Computed values

## Lu2BiInS6 (lutetium bismuth indium sulfide) (space group C2/m)
HSE results
calculated minimum direct band gap: 2.62 eV

## Mo15Se19 (molybdenum selenide) (space group P6_3/m), V_{Se}× defect
r²SCAN results
change in net spin moment caused by a single vacancy: 0.00 Bohr magnetons

## OsBeSi (osmium beryllium silicide) (space group I4mm)
r²SCAN results
volume: 11.3 Å3/atom

## Cs8S4H7Se3F(011) (space group Pm)
r²SCAN+rVV10 results
surface energy per unit area: 0.22 J/m²

## ScCoGe (space group P4/nmm)
r²SCAN results
bulk modulus B_0: 99 GPa

## alpha-GaO2H (space group Pnma)
G₀W₀@r²SCAN results
calculated G0W0 band gap: 6.44 eV
lab value: GaO2H (α, orthorhombic, Pnma): optical gap 5.27 eV (direct allowed, sol-gel film on quartz annealed at 300 C, UV-VIS absorption)

## half-Heusler ZnLiAs (space group F-43m)
r²SCAN results
mass density: 4.75 g/cm^3
decomposition energy (negative if stable): -124 meV atom⁻¹
cohesive energy of the solid: 2.59 eV/atom
lab value: density 4.58 g/cm³ (zincblende)

## Sn3O4F4 (space group P-4m2)
DD-RSH-CAM with spin-orbit coupling results
calculated lowest direct band-to-band transition energy minus band gap in DD-RSH-CAM: 0.39 eV